{"compound": "BrCl5Cs2Ir", "space_group": "I4mm", "method": "r2SCAN+rVV10", "ΔH_f [eV/atom]": -1.5}
{"compound": "CuGe2YZn", "space_group": "I-4m2", "method": "r2SCAN", "ΔH_f [eV/atom]": -0.5}
{"compound": "CaAgBiF6", "space_group": "P42nm", "method": "r2SCAN", "ΔH_f [eV/atom]": -2.8}
{"compound": "Ni5Sc4Zn", "space_group": "P4/mmm", "method": "r2SCAN", "ΔH_f [eV/atom]": -0.4}
{"compound": "AgSbSrTe3", "space_group": "P2_1/m", "method": "r2SCAN+rVV10", "ΔH_f [eV/atom]": -0.7}
{"compound": "CaO6PbTe", "space_group": "P312", "method": "r2SCAN", "ΔH_f [eV/atom]": -1.6}
{"compound": "Sr2InRhO6", "space_group": "Fm-3m", "method": "r2SCAN", "ΔH_f [eV/atom]": -2.0}
{"compound": "Y2VIr4Ge3", "space_group": "P-4m2", "method": "r2SCAN", "ΔH_f [eV/atom]": -0.8}